Crystal, Symmetry, Functional, Remark, Net moment [μB per atom]
Ta₃MoC₄, Pm-3m, r2SCAN meta-GGA, -, 0.0
Sn₃As₂Te₂S₄, R-3m, r²SCAN+rVV10, -, 0.0
CsAl₂Ti₂F₁₅, C2, r2SCAN meta-GGA, -, 0.0
CaCdO₂, I4₁/amd, r2SCAN meta-GGA, -, 0.0
Sn₃GeS₈, P2/m, r²SCAN+rVV10, -, 0.0
Ni4Co4Ga3O16, P-4m2, r2SCAN meta-GGA, -, 0.0
CaZnAsN3, Cc, HSE06 hybrid DFT, -, 0.0
Ba₃IrO₆, C2/m, r2SCAN meta-GGA, -, 0.0
barium hexathiohypodiphosphate, P2₁/c, r2SCAN meta-GGA, -, 0.0
CsHfW₂Si₆N₁₂, P-62m, r2SCAN meta-GGA, -, 0.0
ScSbS3, Pnma, r2SCAN meta-GGA, -, 0.0
KAlSiTeSe₃, P1, r²SCAN+rVV10, -, 0.0
NiSe, F-43m, r2SCAN meta-GGA, -, 0.0
MnNi₂ZnN, P4/mmm, r2SCAN meta-GGA, -, 0.0
Y₂HfN₃, P-3m1, r2SCAN meta-GGA, -, 0.0
LiLa₃SiS₇, P6₃, HSE06 hybrid DFT, -, 0.0
PdIn₂, Pm-3m, r2SCAN meta-GGA, -, 0.0
RbScI₃, P6₃/mmc, r²SCAN+rVV10, -, 0.0
V₃AuC₂, P-3m1, r2SCAN meta-GGA, -, 0.0
KSr₄Hf₃Ti₂ON₉, P4/nmm, r2SCAN meta-GGA, -, 0.0
In₄As₃P, P-43m, r²SCAN+rVV10, -, 0.0
NiTi(PO4)2, P21/m, r²SCAN+U, -, 0.0
Ga₁₅PbSnSb₁₅, Cm, r²SCAN+rVV10, -, 0.0
MoBeB, P6₃/mmc, DFT-LDA, -, 0.0
NaPd7CdTlB2, Pmma, r2SCAN meta-GGA, -, 0.0
LaSc(BO3)2, R-3, HSE06 hybrid DFT, -, 0.0
LiBaSr₂Mg₂CuP₄, P3, HSE06 hybrid DFT, -, 0.0
Ag15InGaP15N32, I-4, r²SCANh, -, 0.0
Ti₃AlC₄, Pm-3m, r2SCAN meta-GGA, -, 0.0
InO(NO₃), P-1, rev-vdW-DF2, -, 0.0
Co2Ni2Cu, R3m, r2SCAN meta-GGA, the magnetic order is undecided, 1.0
K₂Nb₅O₈, P4/mmm, r2SCAN meta-GGA, -, 0.0